{"compound": "α-cristobalite SiO2(101) with 4.9 single silanols per nm²", "system": "C atom (in C12H31GaN3; bonded to 3 H and C; C-C 1.51 Å) of reacted Ga(NEt2)3 (turned into C12H31GaN3 (with H from the slab, on O)), coverage 0.61 per nm²", "method": "PBEsol ΔSCF on r2SCAN+rVV10 geometries", "remark": "its lab check passed, but had no case like this; other products may be lower", "C 1s binding energy (referenced to the vacuum level of the adsorbate-free surface, calibrated to one measured line) [eV]": 291.10}